Computed values

| Formula | Space group | Case | Method | Result |
|---|---|---|---|---|
| GaAl3O6 | R3, #146 | Zn_Al center (site 1 of 3), 1 out of 12 | GGA-PBE | total spin magnetic moment of the cell 1 Bohr magnetons; largest atomic spin magnetic moment 0.117 Bohr magnetons |
| TaNbO5 | Cm, #8 | - | PET-MAD-S 1.6+D3(BJ) (machine-learned potential) | mean atomic volume 13.8 Å3/atom |
| Hf2ZrCN2 | I4/mmm, #139 | Mo_Zr center, 1 out of 5 | MACE-MPA-0 (machine-learned potential) | substitutional energy 1.98 eV |
| NiPtCo2Al8 | P422, #89 | - | MACE-MPA-0 (machine-learned potential) | incompressibility 116 GPa |
| TiAgAl2 | P4/mmm, #123 | - | r²SCAN+D3(BJ)-ATM | Debye temperature from elastic constants 424.3 K |
| α-aluminium oxide | R-3c, #167 | neutral O_i center, supercell size: 40 atoms, chemical potential limit: Al-rich | r²SCAN | formation energy 9.51 eV |
| Ba2CuO3 | Immm | (010) surface, 8.2 Å film | GGA-PBEsol | electron affinity 2.50 eV |
| Cd2Al3CrS8 | R-3m | - | WC | m_h* (harmonic average over directions) 1.207 m_0; largest atomic spin magnetic moment 2.856 Bohr magnetons |